DFT (r2SCAN) run on Hf₂GeSiO₈ in I-4, tetragonal, neutral V_Hf defect (site 1 of 2), 24-atom cell finished: total magnetic moment per cell = 4 μB, largest local magnetic moment (spin contribution) = 0.646 μB
DFT (r2SCAN) run on AlBN₂ in R3m, rhombohedral, Si_N defect (site 4 of 4), 1 in 16 (remark: doubtful) finished: total magnetic moment per cell = 0.120 μB, largest local magnetic moment (spin contribution) = 0.022 μB
DFT (PBE) run on GaNbO4 in Pmc21, neutral Ga vacancy, 24-atom cell finished: total magnetic moment per cell = 1 μB, largest local magnetic moment (spin contribution) = 0.389 μB
DFT (PBEsol) run on HfZr3O8 in P-4m2, Y substituting for Zr (site 1 of 2), 16.7% Y (remark: doubtful) finished: total magnetic moment per cell = 0.003 μB, largest local magnetic moment (spin contribution) = 0.001 μB
DFT (PBE) run on Na₂Cs₂TeS in P4mm, tetragonal, Sb_S defect, 1 in 4 finished: total magnetic moment per cell = 1 μB, largest local magnetic moment (spin contribution) = 0.247 μB
DFT (PBEsol) run on Y₂La₂N₃F₃ in Pm, monoclinic, Sr_La defect (next to 4 F and 3 N), 12.5% Sr (remark: doubtful) finished: total magnetic moment per cell = 0.087 μB, largest local magnetic moment (spin contribution) = 0.013 μB
DFT (PBE) run on AlGaO₃ in R32, rhombohedral, Ge_Ga defect, 25% Ge (remark: doubtful: the moment doesn't fit the electron count, so bands are partly filled on this k-mesh) finished: total magnetic moment per cell = 0.671 μB, largest local magnetic moment (spin contribution) = 0.183 μB
DFT (PBE) run on InAlN₂ in R3m, rhombohedral, C_N defect (next to 3 Al and 1 In), 25% C (remark: doubtful) finished: total magnetic moment per cell = 0.161 μB, largest local magnetic moment (spin contribution) = 0.071 μB
HSEsol run on Fe₂O₃ in R-3c, rhombohedral, neutral V_Fe defect, 40-atom cell finished: total magnetic moment per cell = 18 μB, largest local magnetic moment (spin contribution) = 1.755 μB
LDA+U run on rutile NiF2 in P42/mnm, neutral Ni vacancy, 24-atom cell (remark: doubtful: the moment doesn't fit the electron count, so bands are partly filled on this k-mesh) finished: total magnetic moment per cell = 3.232 μB, largest local magnetic moment (spin contribution) = 1.934 μB
PBE+U run on Li4GeO4 in Cmcm, V substituting for Ge, 1 in 4 finished: total magnetic moment per cell = 1 μB, largest local magnetic moment (spin contribution) = 0.922 μB
DFT (r2SCAN) run on Ga2AsP in P-4m2, neutral Ga vacancy (next to 4 P), 32-atom cell (remark: doubtful) finished: total magnetic moment per cell = 0.182 μB, largest local magnetic moment (spin contribution) = 0.017 μB